Relaxed structures from a DFT study of these cases:
- an O vacancy with added H near the interface of monoclinic HfO2(001) on amorphous SiO2
- an O vacancy near the interface of monoclinic HfO2(001) on amorphous SiO2

They can include metastable forms and reference structures, such as a clean host or a free molecule. Learned potentials proposed many of the starting structures, and made any amorphous part.

A periodic cell (HHf50O177Si39, net moment 1 μB), relaxed in r2SCAN:
267
Lattice="11.4649 0 0 0.1224 11.5557 0 0 0 26.6217" pbc="T T T"
O 10.484 1.832 0.093
O 0.511 4.066 0.089
O 1.063 6.698 0.11
O 2.903 8.608 0.101
O 7.863 8.837 0.105
O 3.467 11.294 0.066
O 6.084 4.149 0.269
O 2.768 2.287 0.524
O 0.602 9.293 0.521
O 7.372 0.156 0.643
O 9.623 5.329 0.552
Hf 5.581 11.483 0.944
Hf 3.817 6.878 1.013
Hf 9.973 9.019 0.99
Hf 0.757 2.239 1.235
Hf 7.676 4.608 1.209
Hf 9.051 0.814 1.382
Hf 4.698 3.246 1.387
Hf 0.151 5.608 1.591
Hf 6.774 7.824 1.632
Hf 2.381 10.092 1.552
O 1.193 0.315 1.774
O 8.253 2.713 1.768
O 3.673 4.994 1.791
O 5.774 9.646 1.782
O 10.638 7.378 2.006
O 5.467 1.458 2.369
O 10.116 10.723 2.386
O 0.935 3.772 2.555
O 7.789 6.139 2.606
O 3.268 8.378 2.572
O 10.798 1.768 2.736
O 8.612 8.679 2.71
O 3.919 11.019 2.711
O 6.263 4.035 2.813
O 1.637 6.281 2.867
O 3.55 2.88 3.235
O 8.122 0.58 3.271
O 10.361 5.145 3.263
O 1.257 9.763 3.283
O 5.84 7.539 3.446
Hf 0.198 0.024 3.649
Hf 7.176 2.344 3.676
Hf 2.621 4.653 3.711
Hf 9.488 6.992 3.718
Hf 4.853 9.342 3.706
Hf 3.963 1.083 4.052
Hf 1.767 7.944 4.142
Hf 8.672 10.302 4.069
Hf 10.875 3.382 4.154
Hf 6.329 5.676 4.208
O 1.937 0.802 4.402
O 6.652 10.039 4.412
O 8.867 3.07 4.501
O 4.326 5.386 4.512
O 11.231 7.583 4.576
O 5.87 1.347 5.021
O 10.548 10.563 5.035
O 1.321 3.655 5.114
O 8.24 5.947 5.178
O 3.66 8.262 5.15
O 11.152 1.479 5.333
O 4.373 10.738 5.314
O 6.617 3.801 5.39
O 2.07 6.1 5.435
O 8.945 8.411 5.372
O 3.596 2.055 5.918
O 1.368 8.986 5.931
O 8.277 11.307 5.909
O 10.512 4.38 5.982
O 5.961 6.623 6.056
Hf 1.585 1.751 6.291
Hf 10.854 8.63 6.343
Hf 6.282 10.974 6.272
Hf 8.496 4.076 6.365
Hf 3.935 6.369 6.387
Hf 9.9 0.424 6.699
Hf 5.329 2.761 6.718
Hf 3.118 9.667 6.732
Hf 0.784 5.076 6.799
Hf 7.713 7.358 6.8
O 2.143 11.457 7.032
O 8.971 2.241 7.125
O 6.716 9.14 7.087
O 4.382 4.546 7.152
O 11.32 6.867 7.241
O 6.218 1.054 7.645
O 10.885 10.29 7.64
O 1.662 3.36 7.72
O 8.587 5.658 7.803
O 4.01 7.972 7.767
O 0.103 1.302 7.946
O 4.785 10.535 7.916
O 7.024 3.636 8
O 9.357 8.204 8.033
O 2.456 5.927 8.053
O 8.828 0.089 8.513
O 4.292 2.44 8.544
O 2.017 9.312 8.507
O 11.167 4.72 8.64
O 6.67 7.045 8.69
Hf 7.919 1.881 8.903
Hf 5.671 8.82 8.934
Hf 1.095 11.122 8.871
Hf 3.332 4.217 8.983
Hf 10.239 6.526 9.078
Hf 4.712 0.604 9.278
Hf 0.17 2.9 9.376
Hf 7.109 5.216 9.449
Hf 9.389 9.843 9.352
Hf 2.502 7.569 9.454
O 2.714 0.261 9.662
O 7.399 9.545 9.717
O 9.643 2.447 9.868
O 5.102 4.895 9.869
O 0.54 7.113 9.925
O 6.599 0.845 10.247
O 11.269 10.134 10.201
O 2.034 3.178 10.308
O 8.973 5.397 10.431
O 4.437 7.741 10.393
O 0.468 0.997 10.543
O 7.341 3.3 10.541
O 5.141 10.238 10.504
O 2.837 5.606 10.646
O 9.698 7.931 10.724
O 4.326 1.618 11.073
O 2.119 8.851 11.111
O 8.975 10.965 11.131
O 11.262 3.865 11.27
Hf 2.322 1.208 11.527
O 6.717 6.117 11.523
Hf 9.224 3.627 11.601
Hf 4.712 5.923 11.638
Hf 7.068 10.46 11.596
Hf 0.125 8.261 11.71
Hf 6.138 2.196 11.794
Hf 10.758 11.541 11.829
Hf 3.866 9.467 11.899
Hf 1.566 4.589 12.036
Hf 8.424 7.025 12.364
O 7.539 8.758 12.36
O 3.038 11.146 12.356
O 5.012 3.848 12.499
O 1.471 6.889 12.577
O 11.004 9.842 12.712
O 9.645 1.655 12.802
O 2.543 2.884 12.849
O 7.215 0.666 12.878
O 4.017 7.716 13.008
O 0.702 0.66 13.144
O 7.612 3.071 13.056
O 9.368 4.927 13.108
O 5.471 10.496 13.083
O 10.49 7.071 13.161
O 3.295 5.396 13.281
Si 4 3.085 13.547
O 4.779 1.58 13.613
Si 2.724 6.888 13.596
Si 8.253 1.702 13.651
O 0.495 4.787 13.665
Si 10.605 5.59 13.938
Si 5.037 0.029 14.241
O 8.071 6.923 14.344
O 1.603 9.822 14.262
Si 0.84 11.292 14.462
O 3.874 3.496 15.061
O 2.307 7.403 15.078
O 3.939 10.992 15.081
O 10.798 11.035 15.062
O 8.204 1.668 15.276
O 6.14 0.233 15.392
O 10.431 5.42 15.541
Si 1.598 8.793 15.53
O 8.943 9.126 15.519
O 1.544 0.419 15.702
Si 8.211 7.674 15.745
O 11.506 8.627 15.913
Si 10.34 9.77 15.981
Si 6.89 1.376 16.235
Si 2.909 11.111 16.304
O 5.997 2.732 16.43
O 6.747 7.865 16.384
Si 4.602 3.577 16.486
O 2.413 9.599 16.693
O 4.771 5.159 16.76
O 9.009 6.916 16.969
Si 10.245 5.883 17.073
O 3.537 2.972 17.529
O 10.223 10.293 17.491
O 3.442 0.315 17.559
O 0.118 6.621 17.607
O 4.554 7.712 17.634
O 7.204 0.774 17.704
Si 6.068 8.312 17.763
Si 4.177 6.151 17.901
O 6.308 9.897 17.866
O 2.594 5.995 18.075
O 10.01 4.689 18.19
Si 3.088 1.679 18.37
O 1.509 1.675 18.677
Si 7.03 11.071 18.713
Si 1.196 6.371 18.774
Si 10.063 10.554 19.061
O 4.928 5.663 19.248
O 6.638 7.674 19.16
O 10.748 0.34 19.438
O 8.466 10.666 19.369
Si 10.708 4.363 19.649
O 3.975 1.719 19.703
O 0.655 5.159 19.7
O 1.365 7.696 19.668
Si 0.385 1.448 19.826
O 11.01 2.812 19.939
O 10.752 9.348 19.906
O 5.95 11.375 19.877
Si 6.119 6.414 20.03
O 7.351 5.415 20.279
Si 0.732 8.906 20.505
O 1.81 10.127 20.458
Si 4.818 0.773 20.694
O 9.779 4.83 20.891
O 1.182 1.009 21.192
O 5.827 1.693 21.541
Si 8.312 4.99 21.508
O 5.462 6.804 21.474
Si 2.187 11.243 21.586
O 3.798 11.532 21.564
O 5.177 4.172 21.983
O 7.721 3.591 22.136
O 0.547 8.485 22.064
Si 6.224 2.995 22.385
Si 5.029 5.683 22.561
O 8.304 6.19 22.623
O 1.705 10.623 23.028
O 3.571 5.867 23.172
Si 0.741 9.341 23.422
O 6.035 5.78 23.825
O 6.055 2.488 23.924
Si 7.426 6.553 23.947
O 10.759 9.814 23.954
O 7.131 8.127 24.21
O 10.127 0.714 24.33
O 11.336 2.991 24.423
O 1.755 4.806 24.498
O 8.256 10.42 24.515
O 3.533 1.435 24.594
O 1.36 8.437 24.607
Si 3.289 5.234 24.652
O 10.713 5.492 24.775
Si 9.802 10.778 24.808
Si 4.812 2.431 24.938
O 4.135 3.889 24.98
Si 0.361 4.383 25.108
Si 11.112 1.617 25.204
O 8.175 5.96 25.245
Si 7.318 9.34 25.269
H 5.047 9.665 25.34
O 5.866 10.122 25.574
O 1.13 1.028 25.67
Si 9.685 6.214 25.788
O 3.666 6.282 25.784
Si 2.761 1.087 25.983
O 10.057 7.753 25.991
Si 1.393 8.181 26.206
O 5.197 1.807 26.401
O 9.948 10.766 26.422

A periodic cell (HHf50O177Si39, net moment 1 μB), relaxed in r2SCAN:
267
Lattice="11.4649 0 0 0.1224 11.5557 0 0 0 26.6217" pbc="T T T"
O 10.502 1.86 0.113
O 0.533 4.11 0.098
O 2.866 8.668 0.104
O 7.924 8.841 0.112
O 3.443 11.332 0.096
O 1.213 6.764 0.237
O 6.092 4.183 0.31
O 2.774 2.313 0.515
O 9.638 5.329 0.542
O 0.568 9.336 0.522
O 7.437 0.214 0.67
Hf 5.658 11.345 0.698
H 5.185 7.195 0.887
Hf 9.965 9.039 0.981
Hf 3.305 6.765 1.093
Hf 0.778 2.246 1.243
Hf 7.698 4.585 1.234
Hf 9.097 0.823 1.409
Hf 4.725 3.175 1.394
Hf 0.08 5.587 1.617
Hf 2.399 10.122 1.557
Hf 6.852 7.856 1.669
O 1.188 0.329 1.788
O 8.281 2.721 1.791
O 3.639 4.903 1.801
O 5.783 9.628 1.812
O 10.625 7.378 2.027
O 5.469 1.445 2.383
O 10.111 10.695 2.407
O 0.902 3.789 2.568
O 7.794 6.124 2.622
O 3.243 8.369 2.582
O 8.572 8.658 2.714
O 10.809 1.759 2.753
O 6.266 4.032 2.829
O 1.725 6.288 2.778
O 3.875 10.964 2.771
O 3.516 2.835 3.241
O 8.149 0.58 3.302
O 10.358 5.141 3.279
O 1.237 9.751 3.285
O 5.808 7.489 3.413
Hf 0.206 0.01 3.667
Hf 7.145 2.312 3.675
Hf 2.625 4.6 3.722
Hf 9.482 6.985 3.746
Hf 4.856 9.324 3.704
Hf 3.984 1.043 4.038
Hf 8.666 10.306 4.087
Hf 10.858 3.35 4.179
Hf 6.323 5.658 4.222
Hf 1.766 7.952 4.153
O 1.937 0.778 4.421
O 6.655 10.003 4.432
O 8.853 3.062 4.511
O 4.318 5.35 4.519
O 11.238 7.556 4.583
O 5.873 1.317 5.04
O 1.313 3.628 5.122
O 10.546 10.549 5.051
O 8.233 5.934 5.191
O 3.652 8.242 5.156
O 11.147 1.467 5.347
O 4.383 10.712 5.336
O 6.605 3.782 5.403
O 2.052 6.078 5.413
O 8.951 8.392 5.377
O 3.6 2.039 5.917
O 1.367 8.98 5.933
O 8.276 11.287 5.923
O 10.503 4.367 5.993
O 5.949 6.616 6.059
Hf 1.595 1.729 6.296
Hf 6.278 10.954 6.289
Hf 8.485 4.053 6.373
Hf 3.921 6.351 6.387
Hf 10.853 8.617 6.355
Hf 9.9 0.407 6.715
Hf 5.321 2.74 6.728
Hf 3.123 9.651 6.744
Hf 0.778 5.058 6.804
Hf 7.706 7.34 6.815
O 2.149 11.44 7.049
O 8.968 2.223 7.136
O 6.718 9.122 7.104
O 4.377 4.532 7.158
O 11.317 6.852 7.247
O 6.212 1.035 7.661
O 1.659 3.346 7.725
O 10.884 10.271 7.652
O 8.582 5.641 7.811
O 4.008 7.953 7.773
O 4.783 10.515 7.933
O 0.103 1.283 7.955
O 7.02 3.618 8.011
O 2.448 5.914 8.047
O 9.353 8.188 8.04
O 8.826 0.072 8.524
O 2.012 9.293 8.512
O 4.284 2.424 8.553
O 11.165 4.705 8.645
O 6.666 7.027 8.697
Hf 7.916 1.865 8.915
Hf 5.669 8.803 8.948
Hf 1.095 11.106 8.883
Hf 3.328 4.204 8.987
Hf 10.235 6.51 9.086
Hf 4.708 0.59 9.293
Hf 0.168 2.885 9.383
Hf 9.385 9.825 9.366
Hf 7.107 5.199 9.459
Hf 2.499 7.554 9.462
O 2.712 0.242 9.677
O 7.396 9.529 9.73
O 9.64 2.433 9.876
O 5.098 4.882 9.875
O 0.536 7.1 9.93
O 11.266 10.12 10.211
O 6.596 0.832 10.259
O 2.031 3.165 10.315
O 8.971 5.383 10.437
O 4.434 7.727 10.401
O 5.139 10.225 10.518
O 0.465 0.984 10.551
O 7.34 3.286 10.551
O 2.832 5.594 10.646
O 9.694 7.919 10.73
O 4.323 1.606 11.083
O 2.116 8.842 11.115
O 8.971 10.952 11.141
O 11.26 3.852 11.276
Hf 2.318 1.199 11.538
O 6.714 6.105 11.531
Hf 9.222 3.615 11.611
Hf 4.709 5.911 11.643
Hf 7.064 10.449 11.61
Hf 0.121 8.25 11.716
Hf 6.135 2.185 11.806
Hf 10.755 11.53 11.838
Hf 3.86 9.46 11.91
Hf 1.562 4.58 12.043
Hf 8.419 7.015 12.378
O 7.535 8.747 12.372
O 3.036 11.137 12.369
O 5.009 3.84 12.502
O 1.468 6.879 12.58
O 11.002 9.831 12.719
O 9.642 1.647 12.809
O 7.214 0.657 12.889
O 2.541 2.877 12.857
O 4.012 7.709 13.017
O 0.702 0.654 13.147
O 7.609 3.063 13.065
O 9.364 4.918 13.116
O 5.468 10.49 13.095
O 10.487 7.062 13.168
O 3.29 5.389 13.283
O 4.776 1.575 13.623
Si 3.999 3.08 13.555
Si 2.718 6.881 13.602
Si 8.252 1.694 13.661
O 0.491 4.778 13.671
Si 10.601 5.582 13.947
Si 5.034 0.024 14.254
O 1.601 9.818 14.268
O 8.07 6.919 14.357
Si 0.839 11.288 14.467
O 3.88 3.506 15.063
O 2.296 7.397 15.081
O 3.937 10.989 15.095
O 10.794 11.036 15.058
O 8.204 1.666 15.285
O 6.14 0.232 15.402
O 10.428 5.415 15.55
Si 1.592 8.79 15.537
O 8.939 9.128 15.524
O 1.54 0.415 15.708
Si 8.21 7.676 15.755
O 11.5 8.631 15.92
Si 10.336 9.776 15.986
Si 6.889 1.377 16.245
Si 2.903 11.107 16.315
O 5.994 2.732 16.435
O 6.748 7.87 16.395
Si 4.602 3.58 16.493
O 2.408 9.594 16.7
O 4.776 5.158 16.776
O 9.013 6.919 16.977
Si 10.246 5.884 17.082
O 3.525 2.97 17.521
O 10.22 10.313 17.49
O 3.428 0.313 17.571
O 0.122 6.623 17.608
O 4.552 7.717 17.634
O 7.206 0.779 17.713
Si 6.064 8.322 17.77
Si 4.179 6.156 17.911
O 6.302 9.909 17.869
O 2.595 5.996 18.077
O 10.012 4.696 18.203
Si 3.078 1.685 18.373
O 1.5 1.689 18.686
Si 7.028 11.077 18.722
Si 1.2 6.379 18.777
Si 10.062 10.569 19.063
O 6.63 7.693 19.17
O 4.925 5.679 19.263
O 10.739 0.359 19.445
O 8.465 10.668 19.373
O 3.974 1.733 19.698
Si 10.709 4.379 19.666
O 0.658 5.174 19.71
O 1.373 7.711 19.66
Si 0.38 1.462 19.839
O 10.763 9.364 19.897
O 5.95 11.387 19.885
O 11.01 2.829 19.963
Si 6.113 6.434 20.047
O 7.351 5.44 20.287
Si 0.742 8.921 20.498
O 1.823 10.141 20.458
Si 4.823 0.797 20.695
O 9.782 4.862 20.903
O 1.179 1.015 21.201
O 5.837 1.739 21.512
Si 8.314 5.031 21.52
O 5.46 6.828 21.488
O 3.681 0.006 21.569
Si 2.198 11.255 21.591
O 5.183 4.205 22.016
O 7.73 3.629 22.149
O 0.547 8.497 22.055
Si 6.234 3.022 22.385
Si 5.039 5.719 22.592
O 8.303 6.243 22.62
O 1.716 10.626 23.029
O 3.583 5.906 23.212
Si 0.744 9.352 23.413
O 6.053 5.823 23.848
O 6.076 2.471 23.909
Si 7.434 6.621 23.952
O 10.777 9.838 23.961
O 7.136 8.175 24.248
O 10.129 0.732 24.34
O 11.306 3.006 24.436
O 1.774 4.746 24.47
O 8.281 10.431 24.502
O 3.535 1.446 24.593
O 1.33 8.415 24.598
Si 3.296 5.216 24.662
O 10.765 5.525 24.785
Si 9.806 10.793 24.81
Si 4.83 2.425 24.919
O 4.182 3.892 24.951
Si 0.378 4.382 25.104
Si 11.108 1.63 25.216
O 8.208 6.001 25.229
Si 7.277 9.422 25.295
O 1.13 1.057 25.677
O 5.935 10.202 25.69
Si 9.706 6.229 25.777
O 3.585 6.206 25.861
Si 2.763 1.105 25.98
O 10.163 7.738 26.017
Si 1.366 8.26 26.198
O 5.224 1.811 26.385
O 9.966 10.787 26.428

A periodic cell (HHf50O177Si39, charge -1), relaxed in r2SCAN:
267
Lattice="11.4649 0 0 0.1224 11.5557 0 0 0 26.6217" pbc="T T T"
O 10.481 1.84 0.088
O 0.491 4.058 0.081
O 1.043 6.645 0.077
O 2.91 8.511 0.117
O 7.881 8.804 0.116
O 3.401 11.266 0.059
O 6.035 4.023 0.201
O 2.735 2.274 0.494
O 0.605 9.265 0.527
O 7.45 0.25 0.587
O 9.591 5.33 0.567
Hf 5.68 11.353 0.693
Hf 9.933 9.021 0.995
Hf 0.752 2.231 1.237
Hf 7.565 4.66 1.155
Hf 3.903 6.935 1.17
Hf 9.065 0.867 1.414
Hf 4.674 3.164 1.393
Hf 2.377 10.086 1.548
Hf 0.127 5.605 1.604
Hf 6.746 7.786 1.614
O 1.173 0.303 1.772
O 8.242 2.749 1.809
O 3.682 4.966 1.778
O 5.832 9.727 1.856
O 10.628 7.38 2.006
O 5.44 1.431 2.361
O 10.111 10.73 2.388
O 0.915 3.768 2.543
O 7.858 6.134 2.629
O 3.256 8.353 2.588
O 10.798 1.767 2.746
O 8.609 8.696 2.735
O 6.206 4.031 2.777
O 3.821 10.963 2.774
O 1.622 6.272 2.872
O 3.486 2.84 3.216
O 8.102 0.574 3.277
O 10.381 5.156 3.295
O 1.233 9.743 3.278
O 5.78 7.504 3.396
Hf 0.194 0.007 3.648
Hf 7.152 2.348 3.635
Hf 2.623 4.637 3.679
Hf 9.467 7 3.721
Hf 4.867 9.354 3.688
Hf 3.974 1.052 4.017
Hf 8.664 10.309 4.066
Hf 10.861 3.384 4.154
Hf 6.327 5.667 4.162
Hf 1.75 7.937 4.15
O 1.926 0.787 4.41
O 8.857 3.057 4.514
O 4.314 5.38 4.5
O 6.659 9.995 4.46
O 11.23 7.581 4.592
O 5.865 1.329 5.025
O 10.54 10.553 5.043
O 1.31 3.65 5.11
O 8.234 5.937 5.187
O 3.652 8.259 5.154
O 11.144 1.47 5.341
O 4.381 10.733 5.33
O 6.599 3.796 5.367
O 2.062 6.098 5.44
O 8.941 8.404 5.393
O 3.593 2.058 5.899
O 1.363 8.993 5.94
O 8.276 11.313 5.92
O 10.504 4.372 5.997
O 5.955 6.639 6.029
Hf 1.589 1.745 6.27
Hf 8.483 4.07 6.344
Hf 10.848 8.627 6.344
Hf 6.282 10.971 6.274
Hf 3.937 6.368 6.365
Hf 9.898 0.422 6.695
Hf 5.32 2.751 6.693
Hf 3.122 9.662 6.722
Hf 0.782 5.07 6.785
Hf 7.703 7.349 6.79
O 2.148 11.457 7.043
O 8.971 2.239 7.136
O 4.383 4.544 7.149
O 6.724 9.14 7.114
O 11.318 6.861 7.249
O 10.881 10.292 7.649
O 6.216 1.059 7.654
O 1.661 3.361 7.718
O 8.583 5.657 7.809
O 4.01 7.97 7.769
O 4.784 10.533 7.928
O 0.104 1.3 7.952
O 7.018 3.637 7.991
O 9.357 8.2 8.048
O 2.455 5.926 8.054
O 8.822 0.085 8.523
O 4.28 2.431 8.535
O 2.015 9.307 8.51
O 11.166 4.716 8.647
O 6.654 7.032 8.688
Hf 7.915 1.88 8.892
Hf 5.671 8.816 8.93
Hf 1.095 11.118 8.864
Hf 3.33 4.212 8.966
Hf 10.24 6.52 9.071
Hf 4.713 0.603 9.272
Hf 9.387 9.842 9.348
Hf 0.171 2.896 9.366
Hf 7.11 5.209 9.434
Hf 2.501 7.565 9.442
O 2.716 0.249 9.674
O 7.402 9.525 9.738
O 9.643 2.444 9.874
O 5.102 4.889 9.87
O 0.538 7.114 9.929
O 11.265 10.126 10.207
O 6.597 0.836 10.251
O 2.031 3.171 10.308
O 8.967 5.393 10.436
O 4.43 7.733 10.398
O 0.468 0.991 10.547
O 7.338 3.295 10.535
O 5.143 10.232 10.512
O 2.833 5.597 10.644
O 9.697 7.918 10.743
O 4.326 1.62 11.074
O 2.115 8.855 11.114
O 8.974 10.959 11.141
O 11.262 3.866 11.273
Hf 2.324 1.204 11.52
O 6.717 6.123 11.532
Hf 9.225 3.63 11.59
Hf 4.714 5.923 11.624
Hf 7.07 10.449 11.6
Hf 0.126 8.259 11.709
Hf 6.141 2.192 11.786
Hf 10.759 11.534 11.825
Hf 3.857 9.468 11.895
Hf 1.567 4.585 12.027
Hf 8.431 7.022 12.362
O 7.551 8.756 12.386
O 3.044 11.151 12.373
O 5.016 3.843 12.5
O 1.473 6.889 12.578
O 11.014 9.842 12.723
O 9.648 1.647 12.807
O 2.542 2.881 12.847
O 7.212 0.664 12.883
O 4.015 7.728 13.018
O 7.614 3.071 13.05
O 9.375 4.919 13.115
O 5.474 10.488 13.091
O 0.7 0.658 13.15
O 10.499 7.067 13.177
O 3.302 5.398 13.277
Si 4.001 3.08 13.539
O 4.777 1.575 13.618
Si 8.254 1.702 13.643
Si 2.727 6.888 13.592
O 0.506 4.786 13.672
Si 10.611 5.581 13.943
Si 5.037 0.026 14.239
O 1.608 9.817 14.27
O 8.097 6.921 14.361
Si 0.841 11.285 14.46
O 3.872 3.493 15.055
O 2.31 7.394 15.082
O 3.947 10.987 15.095
O 10.805 11.029 15.078
O 8.203 1.675 15.272
O 6.14 0.233 15.395
Si 1.605 8.785 15.533
O 10.435 5.396 15.553
O 8.949 9.132 15.564
O 1.546 0.413 15.704
Si 8.233 7.667 15.758
O 11.514 8.618 15.925
Si 10.357 9.769 16.003
Si 6.892 1.379 16.228
Si 2.909 11.105 16.306
O 5.994 2.733 16.433
O 6.766 7.846 16.399
Si 4.598 3.574 16.477
O 2.418 9.592 16.699
O 4.765 5.156 16.752
O 9.037 6.913 16.986
Si 10.265 5.87 17.082
O 3.531 2.968 17.522
O 10.273 10.296 17.517
O 3.432 0.309 17.57
O 0.154 6.594 17.6
O 4.571 7.71 17.648
O 7.216 0.78 17.699
Si 6.085 8.315 17.766
Si 4.201 6.146 17.908
O 6.324 9.902 17.858
O 2.624 5.986 18.125
O 10.024 4.699 18.228
Si 3.091 1.68 18.373
O 1.516 1.688 18.703
Si 7.046 11.077 18.706
Si 1.214 6.378 18.79
Si 10.084 10.567 19.082
O 4.99 5.65 19.23
O 6.662 7.693 19.168
O 8.481 10.672 19.363
O 10.752 0.364 19.466
O 3.997 1.728 19.695
Si 10.718 4.383 19.692
O 0.661 5.189 19.74
O 1.372 7.722 19.652
Si 0.399 1.461 19.859
O 10.767 9.371 19.946
O 5.966 11.378 19.87
O 11.034 2.833 19.982
Si 6.149 6.428 20.031
O 7.386 5.45 20.318
Si 0.756 8.92 20.521
O 1.831 10.143 20.462
Si 4.84 0.782 20.688
O 9.793 4.846 20.942
O 1.201 1.013 21.217
O 5.856 1.709 21.519
O 5.45 6.824 21.455
Si 8.325 5.014 21.564
Si 2.216 11.247 21.603
O 3.823 11.547 21.56
O 5.184 4.186 21.953
O 0.606 8.474 22.074
O 7.722 3.608 22.164
Si 6.222 3.007 22.383
Si 5.033 5.692 22.53
O 8.287 6.2 22.687
O 1.757 10.607 23.038
O 3.543 5.852 23.107
Si 0.789 9.329 23.444
O 5.991 5.805 23.824
O 5.996 2.518 23.912
Si 7.386 6.586 24.002
O 10.816 9.815 23.953
O 10.112 0.697 24.325
O 7.071 8.139 24.256
O 11.342 2.971 24.412
O 1.685 4.864 24.481
O 8.299 10.351 24.485
O 3.47 1.453 24.564
Si 3.23 5.184 24.554
O 1.406 8.407 24.62
O 10.632 5.449 24.766
Si 9.816 10.746 24.809
Si 4.761 2.42 24.932
O 4.069 3.897 24.976
Si 0.304 4.373 25.115
Si 11.098 1.596 25.201
H 3.84 7.218 25.211
O 8.114 5.967 25.306
Si 7.26 9.394 25.307
O 1.103 0.99 25.649
O 3.706 6.358 25.64
O 5.923 10.2 25.663
Si 9.654 6.212 25.81
Si 2.731 1.056 25.97
O 10.07 7.739 25.98
Si 1.375 8.143 26.233
O 5.132 1.752 26.361
O 9.987 10.738 26.414
